Simulation summary

r²SCAN+rVV10 gives UPbRb2Se4 in P2/m an n-type DOS effective mass of 4.6 m₀, an effective DOS Nc (T = 300 K) of 2.4e+20 per cm³, a gap to the next-higher conduction band in the same spin channel of 0.13 eV, a hole eff. mass of 2.2 m₀, a hole DOS mass mdh of 4.8 m₀ and an effective density of states in the valence band at 300 K of 2.6e+20 per cm³.

r²SCAN+U gives ZnCrAsO6 in P42nm an n-type DOS effective mass of 6.5 m₀, an effective DOS Nc (T = 300 K) of 4.1e+20 per cm³, a gap to the next-higher conduction band in the same spin channel of 0.00 eV, a spin splitting between the conduction band edges of 1.48 eV, a hole eff. mass of 1.6 m₀ and a hole DOS mass mdh of 0.97 m₀.

DFT-r2SCAN gives TaSbO4 in P-1 an n-type DOS effective mass of 6.8 m₀, an effective DOS Nc (T = 300 K) of 4.4e+20 per cm³, an energy of the next conduction band above the lowest one of 0.01 eV, a hole eff. mass of 1.9 m₀, a hole DOS mass mdh of 3.6 m₀ and an effective density of states in the valence band at 300 K of 1.7e+20 per cm³.

DFT-r2SCAN gives Pb3CuGe5O14 in C2/c an n-type DOS effective mass of 7.4 m₀, an effective DOS Nc (T = 300 K) of 5e+20 per cm³, a gap to the next-higher conduction band in the same spin channel of 0.00 eV, a spin splitting between the conduction band edges of 0.94 eV, a hole eff. mass of 9.3 m₀ and a hole DOS mass mdh of 5.7 m₀.

DFT-r2SCAN predicts that FeGeOTe in P212121 has an n-type DOS effective mass of 0.44 m₀, an effective DOS Nc (T = 300 K) of 7.4e+18 per cm³, a gap to the next-higher conduction band in the same spin channel of 0.60 eV, a hole eff. mass of 0.39 m₀, a hole DOS mass mdh of 0.94 m₀ and an effective density of states in the valence band at 300 K of 2.3e+19 per cm³.

DFT-r2SCAN gives Rb3LaSb2O8 in P-3m1 an n-type DOS effective mass of 0.55 m₀, an effective DOS Nc (T = 300 K) of 1e+19 per cm³, an energy of the next conduction band above the lowest one of 1.27 eV, a hole eff. mass of 12 m₀, a hole DOS mass mdh of 13 m₀ and an effective density of states in the valence band at 300 K of 1.1e+21 per cm³.

r²SCAN+U gives A-site-ordered perovskite Fe4Cu3TbO12 an n-type DOS effective mass of 28 m₀, an effective DOS Nc (T = 300 K) of 3.7e+21 per cm³, a gap to the next-higher conduction band in the same spin channel of 0.00 eV, a hole eff. mass of 2.3 m₀, a hole DOS mass mdh of 4.7 m₀ and an effective density of states in the valence band at 300 K of 2.6e+20 per cm³.

r²SCAN+rVV10 gives BaSe2S in P-421m an n-type DOS effective mass of 0.84 m₀, an effective DOS Nc (T = 300 K) of 1.9e+19 per cm³, an energy of the next conduction band above the lowest one of 0.17 eV, a hole eff. mass of 2.1 m₀, a hole DOS mass mdh of 3.6 m₀ and an effective density of states in the valence band at 300 K of 1.7e+20 per cm³.

r²SCAN+rVV10 predicts that C9H11Cu2N15 in P-1 has an n-type DOS effective mass of 18 m₀, an effective DOS Nc (T = 300 K) of 1.9e+21 per cm³, a gap to the next-higher conduction band in the same spin channel of 0.09 eV, a hole eff. mass of 5.4 m₀, a hole eff. mass (in-plane) of 5.7 m₀ and a hole DOS mass mdh of 4.7 m₀.

r²SCAN+rVV10 predicts that PuCe2Cs3Te6 in C2/m has an n-type DOS effective mass of 14 m₀, an effective DOS Nc (T = 300 K) of 1.3e+21 per cm³, a gap to the next-higher conduction band in the same spin channel of 0.00 eV, a spin splitting between the conduction band edges of 0.77 eV, a hole DOS mass mdh of 17 m₀ and an effective density of states in the valence band at 300 K of 1.8e+21 per cm³.

DFT-r2SCAN predicts that CuZrNS in R-3m has an n-type DOS effective mass of 2.8 m₀, an effective DOS Nc (T = 300 K) of 1.2e+20 per cm³, an energy of the next conduction band above the lowest one of 1.02 eV, a hole eff. mass of 1.2 m₀, a hole DOS mass mdh of 2.2 m₀ and an effective density of states in the valence band at 300 K of 8.1e+19 per cm³.

DFT-r2SCAN predicts that calcite LuBO3 has an n-type DOS effective mass of 0.48 m₀, an effective DOS Nc (T = 300 K) of 8.3e+18 per cm³, an energy of the next conduction band above the lowest one of 1.18 eV, a hole eff. mass of 1.6 m₀, a hole DOS mass mdh of 3.5 m₀ and an effective density of states in the valence band at 300 K of 1.6e+20 per cm³.

r²SCAN+rVV10 predicts that C31H41ClCuN5O in P1 has an n-type DOS effective mass of 11 m₀, an effective DOS Nc (T = 300 K) of 8.9e+20 per cm³, an energy of the next conduction band above the lowest one of 0.11 eV, a hole DOS mass mdh of 17 m₀, an effective density of states in the valence band at 300 K of 1.7e+21 per cm³ and an energy separation between the two highest valence bands of 0.23 eV.

r²SCAN+rVV10 gives BiBaK2H in P4/mmm an n-type DOS effective mass of 0.71 m₀, an effective DOS Nc (T = 300 K) of 1.5e+19 per cm³, an energy of the next conduction band above the lowest one of 0.00 eV, a hole eff. mass of 0.32 m₀, a hole DOS mass mdh of 0.86 m₀ and an effective density of states in the valence band at 300 K of 2e+19 per cm³.

DFT-r2SCAN gives In2NaSbO6 in R3 an n-type DOS effective mass of 0.26 m₀, an effective DOS Nc (T = 300 K) of 3.4e+18 per cm³, an energy of the next conduction band above the lowest one of 4.40 eV, a hole eff. mass of 5.5 m₀, a hole DOS mass mdh of 15 m₀ and an effective density of states in the valence band at 300 K of 1.4e+21 per cm³.

r²SCAN+rVV10 predicts that Cs2Hg3I8·H2O in Cm has an n-type DOS effective mass of 0.34 m₀, an effective DOS Nc (T = 300 K) of 5e+18 per cm³, an energy of the next conduction band above the lowest one of 0.64 eV, a hole eff. mass of 1.9 m₀, a hole DOS mass mdh of 2.5 m₀ and an effective density of states in the valence band at 300 K of 1e+20 per cm³.